Computed values

formula, theory, density of states within about 0.2 eV of the Fermi energy [states/eV per atom], average vF [10⁵ m/s]
rock-salt HgO, MS1, 0.394, 3.128